Computed values

Compound & Symmetry & Theory & Result \\
\hline
CuSe2O5 & C2/c & r2SCAN+rVV10 & principal EFG component V$_{zz}$ at the Cu site -11.0 ×10²¹ V/m²; asymmetry parameter of the electric field gradient at Cu 0.06; Cu quadrupolar coupling constant C$_{Q}$ (absolute value) 58.5 MHz; Cu NQR frequency ν$_{NQR}$ (highest line) 29.3 MHz; principal EFG component V$_{zz}$ at the Se site -39.4 ×10²¹ V/m²; asymmetry parameter of the electric field gradient at Se 0.45 \\
C$_{32}$H$_{22}$F$_{2}$N$_{6}$NiS$_{4}$ & P$\bar{1}$, no. 2 & HSE06 & computed bandgap energy 2.69 eV \\
cerium osmium germanide (Ce$_{3}$Os$_{4}$Ge$_{13}$) & P4$_{2}$mc, no. 105 & r²SCAN & formation enthalpy -0.35 eV/atom \\
In2Sn4Bi & Cmmm & r²SCAN & principal EFG component V$_{zz}$ at the In site 5.49 ×10²¹ V/m²; asymmetry parameter of the electric field gradient at In 0.94; In quadrupolar coupling constant C$_{Q}$ (absolute value) 103 MHz; In NQR frequency ν$_{NQR}$ (highest line) 15.8 MHz; principal EFG component V$_{zz}$ at the Bi site 14.1 ×10²¹ V/m²; asymmetry parameter of the electric field gradient at Bi 0.08 \\